Simulation summary

DFT (r2SCAN) predicts that ScCoGa5 (No. 123) has a shortest Co–Ga distance of 2.42 angstrom, a smallest gallium–gallium separation d_min of 2.57 angstrom and a shortest Sc–Ga distance of 2.86 angstrom.
DFT (r2SCAN) gives Sc6GaTe2 (P-62m) a shortest Sc–Ga distance of 2.72 angstrom and a shortest Sc–Te distance of 2.97 angstrom.
r²SCAN+rVV10 predicts that PtIn6Bi2 (No. 189) has a shortest Pt–In distance of 2.84 angstrom and a shortest In–Bi distance of 3.12 angstrom.
r²SCAN+rVV10 predicts that Cs2PdICl6 (No. 139) has a shortest Pd–Cl distance of 2.34 angstrom, a shortest I–Cl distance of 2.61 angstrom and a shortest Cs–Cl distance of 3.78 angstrom.
r²SCAN+rVV10 predicts that BaInBi2 (No. 129) has a shortest In–Bi distance of 3.08 angstrom, a smallest bismuth–bismuth separation d_min of 3.54 angstrom and a shortest Ba–Bi distance of 3.59 angstrom.
r²SCAN+rVV10 gives K3Ac2PuSe6 (No. 12) a shortest Pu–Se distance of 2.97 angstrom, a shortest Ac–Se distance of 3.10 angstrom and a shortest K–Se distance of 3.30 angstrom.
DFT (r2SCAN) predicts that Na3CeF8 (Pm-3m) has a shortest Ce–F distance of 2.26 angstrom and a shortest Na–F distance of 2.39 angstrom.
DFT (r2SCAN) gives AgCuPu2O8 (No. 2) a shortest Pu–O distance of 1.87 angstrom, a shortest Cu–O distance of 1.92 angstrom and a shortest Ag–O distance of 2.03 angstrom.
r²SCAN+U gives MnFe5(PO4)6 (P1) a shortest P–O distance of 1.49 angstrom, a shortest Mn–O distance of 1.87 angstrom and a shortest Fe–O distance of 1.89 angstrom.
DFT (r2SCAN) gives AgZn4Al7 (No. 164) a shortest Zn–Al distance of 2.73 angstrom and a shortest Ag–Al distance of 2.80 angstrom.
DFT (r2SCAN) predicts that NbMoRhPt (No. 47) has a shortest Nb–Mo distance of 2.77 angstrom and a shortest Rh–Pt distance of 2.77 angstrom.
DFT (r2SCAN) gives BaCaRhIn2 (No. 123) a shortest Rh–In distance of 2.64 angstrom, a shortest Ca–Rh distance of 2.65 angstrom and a shortest Ba–Ca distance of 3.73 angstrom.
DFT (r2SCAN) predicts that HfPt4Al3 (No. 166) has a shortest Pt–Al distance of 2.49 angstrom and a shortest Hf–Pt distance of 2.87 angstrom.
DFT (r2SCAN) gives Ag5(AsO4)Se (No. 129) a shortest As–O distance of 1.70 angstrom, a shortest Ag–O distance of 2.36 angstrom and a shortest Ag–Se distance of 2.57 angstrom.
DFT (r2SCAN) predicts that SrMg2(AsO4)2 (No. 2) has a shortest As–O distance of 1.66 angstrom, a shortest Mg–O distance of 1.97 angstrom and a shortest Sr–O distance of 2.52 angstrom.
DFT (r2SCAN) gives HfZr3Ge2C2 (P3m1) a shortest Hf–C distance of 2.27 angstrom, a shortest Zr–C distance of 2.31 angstrom, a shortest Hf–Ge distance of 2.86 angstrom and a shortest Zr–Ge distance of 2.88 angstrom.